According to HSE06, gallium on the hafnium site near the interface of a-HfO<sub>2</sub> on a-InGaZnO<sub>4</sub> (2.0 Å deep in the a-HfO<sub>2</sub> layer measured from interface 2, bonded to 6 O) (remark: one site in one model; this method missed its lab check) has an isotropic O-17 hyperfine coupling of the atom with the most spin (charge state 0) of -50.6 MHz.
According to r2SCAN ΔSCF on r2SCAN+rVV10 geometries, a surface Ir atom (bonded to O and 9 Ir, and to C of the adsorbate; 1.0 Å below the adsorbate-free surface's top heavy atom) beside the adsorbed product of the step Ru(EtCp)2 → Ru(EtCp)* + EtCp* on (111) surface of iridium with 25% of its fcc hollows occupied by oxygen in a 2×2 superstructure (surface concentration Γ = 0.98 nm⁻²) (remark: its lab check passed, but had no case like this; the product may have lower forms) has a core-level Ir 4f7/2 binding energy (from the Fermi level, calibrated to one measured line) of 60.77 eV, a core-level Ir 4f7/2 binding-energy shift (relative to the substrate's own line) of -0.04 eV, an initial-state part of the Ir 4f7/2 shift (relative to the substrate's own line) of -0.15 eV and a final-state (screening) part of the Ir 4f7/2 shift (relative to the substrate's own line) of 0.11 eV.
At the HSE06 level, isolated Se adatom on an unsupported GaSe monolayer (remark: the same atoms are lower as another defect; a charge is only barely stable; such values missed their lab check) shows a transition level above valence band (0/-1) of 2.72 eV, a transition level below conduction band (0/-1) of 0.12 eV and a transition level relative to the vacuum level (0/-1) of -3.59 eV.
At the harmonic transition-state theory on optB88-vdW//rev-vdW-DF2 level, the reaction SiH2Cl2* → SiHCl2* + H* on Si-terminated tetragonal WSi2(112) precovered with 14.5 F per nm² (1.24 nm² cell) (remark: the same calculation in rev-vdW-DF2 missed its lab check on clean surfaces' barriers; the surface itself rearranges; the layer rearranges into a lower form than its reference; the layer has a lower arrangement that the search missed; counts from the reactant's rearranged layer; may include a further rebuilding of the surface) shows a log10 of the forward rate constant in s⁻¹ (200 °C) of -3.3, a log10 of the forward rate constant in s⁻¹ (300 °C) of -0.6 and a log10 of the forward rate constant in s⁻¹ (400 °C) of 1.2.
According to HSE06 band edges on the r2SCAN+rVV10 line-up, a shorted capacitor of wurtzite Al0.67Sc0.33N (0001) on Pt(111) and under Ti(0001) (8 cation planes thick, ordered alloy with zigzag chains of the rarer cation, fcc Pt and hcp Ti strained to fit the film, single domain, polarized toward the top interface) (remark: this method missed its lab check; an electrode reconstructed; an interface reacted) has an electron barrier (interface that the polarization points away from) of 1.84 eV, an electron barrier (interface that the polarization points toward) of 1.22 eV, a hole barrier (interface that the polarization points away from) of 2.05 eV and a hole barrier (interface that the polarization points toward) of 2.67 eV.
At the r2SCAN+rVV10 level, the reaction NH2* + H2O → OH* + NH3 (surface group's replacement) on amorphous Si2N2O with 1.7 NH2, 3.4 OH and 3.4 NH per nm² (1.18 nm² cell) (remark: not checked against measurements; its edge-sharing tetrahedra may be unusually reactive; one patch of a glass that a learned potential made) shows a reaction energy (from the separated reactants to the separated products) of -0.29 eV, a reaction energy (from the separated reactants to the adsorbed products, before desorption) of -0.52 eV and a desorption energy of the gaseous product of 0.23 eV.
At the rev-vdW-DF2 level, PCH3 adsorbed on Al/Cu-terminated η2-CuAl(001) (axes b < c < a) shows a net Bader charge on the adsorbate of -1.18 e, a work function change on adsorption (one adsorbate per 1.23 nm²) of -0.25 eV and a highest harmonic wavenumber of the adsorbate of 3039 cm-1.
According to r2SCAN+rVV10, the reaction Ge-Se + HCl → Ge-Cl + H-Se of one molecule with one Ge-Se bond in GeSe glass (one Ge–Se–Ge linkage of 113° picked for low TS energy, reacting bond 2.41 Å, with 1 Se and 3 Ge on the attacked Ge and 2 Ge on the leaving Se) (remark: barely checked against measurements; a learned potential made the glass; probably about 0.2 eV too low, to judge by coupled cluster on molecules; the attacked bond doesn't fully break) has a transition-state energy (relative to the free gas and the empty glass) of 0.24 eV and an activation barrier (from the molecule's lowest state beside the bond) of 0.82 eV.
According to HSE06 on r2SCAN geometries, an O atom (bonded to 1 Ga and 2 Zn; 2.62 Å from the defect) at an O vacancy with one H 4.2 Å away (charge -1; as H on metal; the missing O was bonded to 1 Ga and 3 Zn; the metals nearest to the vacant site are Zn at 1.4 Å, Zn at 1.4 Å, Zn at 1.6 Å, Zn at 3.4 Å and Zn at 3.4 Å) in non-crystalline In–Ga–Zn oxide with [In]:[Ga]:[Zn] = 1:3:6 (remark: such values missed their lab check; a learned potential made the glass; metals trap two of the electrons, and in HSE06 such forms are almost never as stable as charge +1) has a quadrupole coupling C_Q of ¹⁷O of 5.00 MHz.
At the HSE06 level, selenium incorporated on the nitrogen sublattice in 2H-AlN (charge 0, spin 1/2, about Cs symmetry, nucleus: Al with 4 N at 1.90 to 1.92 Å and 1 Al at 2.64 Å, 2.64 Å from the atom with the most spin, mean of 2 alike) (remark: the isotropic part lacks core polarization) shows an isotropic ²⁷Al hyperfine coupling a of 10.3 MHz and an axial ²⁷Al hyperfine coupling b (A∥ = a + 2b) of 9.16 MHz.
At the CCSD(T)//ωB97X-D3(BJ) level, IrCl3 + SiCl3 → IrCl2 + SiCl4 (abstraction, gas phase) (remark: the same calculation in ωB97M-V missed its lab check on transition metals' reaction enthalpies; strong spin-orbit coupling is left out) shows a reaction enthalpy at 298 K of -214.4 kJ/mol.
According to r2SCAN+rVV10, the reaction O-SnMe(NMe2)2* + O3 → O-Sn(NMe2)2(OOOMe)* (oxidant's insertion; following O-H* + SnMe(NMe2)3 → O-SnMe(NMe2)2* + HNMe2; the grafted Sn is bonded to one O of the surface) on α-cristobalite SiO2(101) with 4.9 single silanols per nm² (1.63 nm² cell) (remark: the surface has already gained unpaired spins) has a zero-point correction to the adsorption energy before reaction of 0.05 eV.
According to r²SCAN, an H atom (of a hydroxyl; nearest O at 1.007 and 1.66 Å; its O has Ga at 1.92 Å (which has 4 O), Zn at 2.21 Å (3 O), In at 2.23 Å (6 O)) at interstitial H (charge -1; as a hydroxyl; nearest metals Ga at 2.3 Å, Zn at 2.6 Å, In at 2.7 Å, Ga at 2.8 Å and In at 2.8 Å) in amorphous In-Ga-Zn oxide (In:Ga:Zn = 3:1:2) (remark: such values missed their lab check, which had only other elements; a learned potential made the glass; it may ionize in a larger cell; metals trap two of the electrons, and in HSE06 such forms are almost never as stable as charge +1) has a quadrupole coupling C_Q of ²H of 0.179 MHz and a field-gradient asymmetry η of 0.05.
According to LAK on r2SCAN geometries, an O atom (bonded to 1 Ga and 3 Zn; 3.50 Å from the defect) at interstitial H (charge -1; as a hydroxyl; nearest metals Zn at 2.2 Å, Zn at 2.3 Å, Zn at 2.3 Å, Zn at 2.4 Å and Zn at 2.5 Å) in amorphous ternary oxide containing gallium and zinc in a mole ratio of 1 to 5 (remark: such values missed their lab check; a learned potential made the glass; it may ionize in a larger cell; metals trap two of the electrons, and in HSE06 such forms are almost never as stable as charge +1) has a quadrupole coupling C_Q of ¹⁷O of -2.43 MHz.
At the r2SCAN on HSE06 geometries level, the iridium interstitial in 4H-SiC (space group #186) (4H polytype, charge 0, spin 1/2, about C1 symmetry, nucleus: C with 4 Si at 1.82 to 1.90 Å, 2.84 Å from the atom with the most spin) (remark: in a test radical the isotropic part was over 25% off the all-electron value) shows an isotropic ¹³C hyperfine coupling a of 20.4 MHz and an axial ¹³C hyperfine coupling b (A∥ = a + 2b) of 3.24 MHz.
According to rev-vdW-DF2, the band of the O-H stretch of weakly hydrogen-bonded OH bonded to Hf and two La (one mode per cell) at the reacting site before the step O-HfCl3* + H2O → O-HfCl2(OH)* + HCl (earlier: HfCl4 binds at O-H and loses Cl as HCl) on hydroxylated hexagonal La2O3(0001), with 10.0 OH per nm² (1.2 nm² cell) (remark: not checked against measurements; one of several forms of this termination) has an infrared intensity (per cell, field normal to the surface) of 6.9 km/mol.
At the r²SCAN level, As on Si's site next to interstitial Cl in diamond cubic Si (space group Fd-3m) (net spin 1 μB at charge +1 and 0 μB at charge 0, in a metastable form at charge +1) (remark: it has rearranged away from the named sites; one charge is never the lowest (negative U); one charge would lose its carrier to a band; such values missed their lab check) shows an effective phonon energy (charge +1, along the +1/0 configuration coordinate) of 15 meV, a relaxation energy (charge 0, from the geometry of charge +1) of 0.27 eV, a Huang Rhys factor (charge 0, from the geometry of charge +1) of 16, an effective phonon energy (charge 0, along the +1/0 configuration coordinate) of 16 meV and an emission width at 0 K (electron capture at charge +1) of 0.14 eV.
According to r²SCAN, an O atom (bonded to 1 In, 1 Ga and 2 Zn; 3.42 Å from the defect) at an O vacancy (charge 0; the missing O was bonded to 2 In and 2 Zn; nearest metals In at 1.6 Å, In at 1.8 Å, Zn at 2.3 Å, Zn at 2.5 Å and Zn at 3.2 Å) in amorphous In-Ga-Zn oxide (In:Ga:Zn = 3:1:1) (remark: not checked against measurements; a learned potential made the glass; includes a lasting rearrangement of the glass; with the core hole its sign may differ) has an initial-state O 1s binding-energy shift (relative to its element's mean in the defect-free film) of 0.00 eV and an initial-state O 1s binding-energy shift (relative to the same atom without the defect) of 0.16 eV.
According to r²SCAN, a missing aluminum atom near the interface of Al<sub>0.5</sub>Ga<sub>0.5</sub>N coherently grown on GaN(0001) (4.1 Å into Al<sub>0.5</sub>Ga<sub>0.5</sub>N off interface 1, where GaN presents its Ga face (0001) to Al<sub>0.5</sub>Ga<sub>0.5</sub>N, 4×N coordination) (remark: one site in one model; one charge is only metastable; the defect moves or rebonds away from this site; a broken-symmetry spin state; the same calculation in HSE06 missed its lab check) has a transition level above valence band of GaN (+2/+1) of -0.20 eV.
According to transition-state theory on RPBE//r2SCAN+rVV10, the etch step (*N)Si(OH)3 + H2O(g) → *NH + Si(OH)4(g) (H2O breaking the last Si-N back bond; once the site has reacted with 2 H2O; the site also has a dative bond to *NH2) on β-Si<sub>3</sub>N<sub>4</sub>(10-10) slab capped with 4.5 NH<sub>2</sub>/nm² and 4.5 NH/nm² (supercell cross-section 1.32 nm²) (remark: r2SCAN+rVV10 missed its lab check on barriers; a barrierless path may exist; a higher saddle may lie on the way; a lower path may exist) has a log10 of the rate of crossing the barrier in s⁻¹ (from the gas at 1 Torr, per free site, 25 °C) of -13.0, a log10 of the rate of crossing the barrier in s⁻¹ (from the gas at 1 Torr, per free site, 250 °C) of -6.5, a log10 of the rate of crossing the barrier in s⁻¹ (from the gas at 1 Torr, per free site, 600 °C) of -3.0, a log10 of the rate constant of crossing the barrier in s⁻¹ (from the adsorbed state, 25 °C) of -6.8 and a log10 of the rate constant of crossing the barrier in s⁻¹ (from the adsorbed state, 250 °C) of 1.3.
At the DD-PBE0 on HSE06 geometries level, tantalum incorporated on the hafnium sublattice next to lanthanum incorporated on the hafnium sublattice in o-HfO<sub>2</sub> (space group #29) (charge +1, spin 1/2, about C1 symmetry, nucleus: Hf with 7 O at 2.00 to 2.32 Å, 2.08 Å from the atom with the most spin) (remark: a lower, rearranged state exists; the electron may be partly the host's own) shows a net spin on the atom (in its Voronoi cell) of -0.011 electrons.
At the GGA-PBEsol level, layered hexagonal (held flat) AlN with As on 4.17% of the anion sites (stress-free, Al48N46As2 cell) (remark: not checked against measurements) shows an energy relative to the wurtzite phase of 251.5 meV per formula unit.
According to TASK on r2SCAN geometries, GaAlAs<sub>2</sub> (P-4m2) containing 1.4×10²¹ Si atoms/cm³ in place of 12.5% of the Al atoms (ordered alloy, neutral dopants in a periodic supercell, undoped r2SCAN lattice parameters, without SOC) (remark: the same calculation in HSE06 missed its lab check) has a computed change in the band gap on doping (between the host-like band edges) of -0.044 eV.
At the DD-PBE0 on HSE06 geometries level, a substitutional chromium dopant in diamond-cubic Ge (at the measured lattice, charge 0, spin 1, about Td symmetry, nucleus: Ge with 4 Ge at 2.45 Å, 6.21 Å from the atom with the most spin, mean of 12 alike) (remark: may be spin-contaminated; the isotropic part lacks core polarization) shows an isotropic ⁷³Ge hyperfine coupling a of 1.17 MHz and an axial ⁷³Ge hyperfine coupling b (A∥ = a + 2b) of 0.40 MHz.